DFT results

Q: What does r²SCAN+rVV10 give for the reaction O-H* + Si2Cl6 → O-Si(SiCl3)Cl2* + HCl (first ligand exchange; SiCl3 = trichlorosilyl) on Si(100)-2×1 saturated with coadsorbed OH and H (one pair per dimer, all OH on one side of the row) (simulation box cross-sectional area: 1.18 nm2)?
A: The saddle-point distance R(H···Cl) of the bond formed in the reaction is 1.97 Å, the saddle-point distance R(Si···O) of the bond formed in the reaction is 1.76 Å, the TS bond length of the scissile O-H bond is 1.00 Å and the TS bond length of the scissile Si-Cl bond is 2.45 Å.

Q: What does r²SCAN+rVV10 give for the reaction O-H* + O-VCl3* → (O)2VCl2* + HCl (later ligand exchange; following O-H* + VCl4 → O-VCl3* + HCl; the grafted V is bonded to one O and one OH of the surface) on amorphous SiO2 with 4.1 OH per nm² (1.45 nm² cell) (remark: one patch of a glass that a learned potential made)?
A: The R(H-Cl) in the transition-state geometry, new bond is 1.45 Å, the TS bond length of the O–H bond that is cleaved is 1.34 Å, the TS bond length of the V–Cl bond that is cleaved is 2.57 Å and the lower bound on the imaginary frequency of the transition state is 510 cm-1.

Task: estimate the r²SCAN+rVV10 result for the reaction H(g) + Cl* → HCl(g) (abstraction by a radical) at a surface C atom on otherwise H-saturated diamond(001)-2×1 slab (neighbouring C capped by H, 1.01 nm² simulation cell).
Answer: R(H-Cl) in the transition-state geometry, new bond 1.82 Å, TS bond length of the C–Cl bond that is cleaved 1.92 Å and lower bound on the imaginary frequency of the transition state 433 cm-1

Q: What does r²SCAN+rVV10 give for the reaction Ge-H* + ZrCl4 → Ge-ZrCl3* + HCl (ligand exchange on a hydrogen-ended surface) on Ge(100)-(2×1):H, one H per surface dimer atom (slab model with a 1.28 nm² lateral cell)?
A: The R(H-Cl) in the transition-state geometry, new bond is 1.40 Å, the R(Zr-Ge) in the transition-state geometry, new bond is 2.81 Å, the TS bond length of the Ge–H bond that is cleaved is 2.12 Å, the TS bond length of the Zr–Cl bond that is cleaved is 2.75 Å and the lower bound on the imaginary frequency of the transition state is 194 cm-1.